DFT results

Ir-Pd compound Ir₂Pd₃ (space group Immm, #71), (001) facet, d_slab = 6.8 Å
functional: PBEsol
specific surface energy: 2.13 J/m2

GaAlNAs (space group P3m1)
functional: PBE
density of states within about 0.4 eV of the Fermi energy: 0.105 states/eV per atom

cerium lanthanum iron silicide (CeLaFe₂Si₂) (space group P4mm, #99), Ba-on-La substitution (BaLa), sublattice concentration 1/4
functional: PW91
density of states within about 0.4 eV of the Fermi energy: 1.405 states/eV per atom

Mn-Cu-Zn compound MnCuZn₂ (space group P4/mmm, #123), (110) facet, d_slab = 7.7 Å
functional: PBE
specific surface energy: 1.39 J/m2

ordered Ga₀.₂₅Al₀.₇₅As (space group P3̄m1, #164), (112̄0) facet, d_slab = 5.6 Å
functional: PBE
electron affinity (EA): 4.95 eV

ordered GaAs₀.₂Sb₀.₈ (space group Imm2, #44), (100) facet, d_slab = 4.3 Å
functional: WC
remark: doubtful: it includes the strain energy of another functional's geometry
specific surface energy: 0.48 J/m2

Ti2AlN (space group P63/mmc), neutral Ti vacancy, 32-atom cell
functional: PBEsol
density of states within about 0.4 eV of the Fermi energy: 0.441 states/eV per atom

Mo-Co compound MoCo, (101) film, roughly 8 Å in thickness, a {111} face of the cubic parent, outermost cobalt substituted with nickel
functional: PBE
WF: 4.91 eV